According to r²SCAN+rVV10//rev-vdW-DF2, O2_ad → 2 O_ad on Ru(0001) with a preadsorbed O layer of 5.9 atoms nm⁻² (1.02 nm² cell) (remark: the same calculation in rev-vdW-DF2 missed its lab check on clean surfaces' barriers; any barrier to entering the layer is left out; no saddle, as the path falls straight to the products) has an energy of the proposed path's top relative to the gas-phase reactant of -1.87 eV. According to RPBE//rev-vdW-DF2, the decomposition of surface-bound SiHF3 to surface-bound SiF3 and hydrogen adatom on Mo(110) (remark: it probably has a faster way to split; no saddle, as the path falls straight to the products; the top lies below the separated reactants or products) has an energy of the proposed path's top relative to the gas-phase reactant of 0.16 eV.